r²SCAN run on strontium peroxide (Pnma) finished: electronic permittivity by r2SCAN = 3.07
r²SCAN run on S4SiSnSr (Ama2) finished: electronic permittivity by r2SCAN = 6.45